{"formula": "CsCl-type ruthenium monosilicide", "sg": "Pm-3m, No. 221", "case": "under +1.2% shear between [001] and [110]", "xc": "r2SCAN", "E(ε) − E(0) [meV per atom]": 0.278, "shear stress [GPa]": 0.715}
{"formula": "24R-carborundum", "case": "under biaxial strain of +3.6% in the (0001) plane, other dimensions fixed", "xc": "LDA", "remark": "doubtful", "E(ε) − E(0) [meV per atom]": 47.25}
{"formula": "ordered Hf0.5Ti0.5I4", "sg": "P2, No. 3", "case": "+0.5% axial strain in the [010] direction", "xc": "PBE+D3(BJ)", "E(ε) − E(0) [meV per atom]": 0.027, "σ (uniaxial, tension positive) [GPa]": 0.086}
{"formula": "YSc4N5", "sg": "Immm, No. 71", "case": "under biaxial strain of -3% in the (100) plane, other dimensions fixed", "xc": "PBE", "E(ε) − E(0) [meV per atom]": 35.34, "average in-plane normal stress (+ tensile, − compressive) [GPa]": -16.23}